Simulation summary

r²SCAN run on C2Li2MgO6 in C2/m, no. 12 finished: mass density = 2.47 g/cm3, energy relative to competing phases = 33 meV atom⁻¹, atomisation energy per atom = 5.45 eV/atom